First-principles data

CoNi3 (space group I4/mmm, no. 139) by optB88-vdW (remark: doubtful: it includes the strain energy of another functional's geometry) -> E_f 0.01 eV per atom
half-Heusler TiNiGe (space group F-43m, no. 216) by SevenNet-l3i5 (machine-learned potential) -> volume 14.8 Å³/atom
Mn2Pd3Ni (space group C2/m, no. 12), -1.6% [010] uniaxial strain by GGA-PBEsol -> volume 13.6 Å³/atom
CoCu3 (space group P4/nmm, no. 129) by HSE (remark: doubtful: it includes the strain energy of another functional's geometry) -> E_f 0.04 eV per atom